Simulation summary

Compound	System	Method	Remark	Charge state stable throughout the band gap of amorphous InGaZn₄O₇ [e]
interstitial F atom in the vicinity of the a-HfO₂/a-InGaZn₄O₇ interface	1.9 Å into the amorphous InGaZn4O7 from interface 1, bonded to 2 Zn at charge -1	HSE06	one site in one model; shallow levels aren't counted; includes a wider rearrangement of the stack; the defect moves or rebonds away from this site	-1